ωB97X-D3(BJ) run on gaseous Os(OH)3⁻, singlet, anion of: trihydroxoosmium (remark: a ground state's spin is unsure) finished: Os-O distance (center to ligand) = 1.896 Å, O-Os-O angle = 120 degrees
ωB97X-D3(BJ) run on gaseous Os(OH)4⁻, quartet, anion of: tetrahydroxoosmium finished: Os-O distance (center to ligand) = 1.967 Å, smallest O-Os-O angle = 90 degrees, largest O-Os-O angle = 180 degrees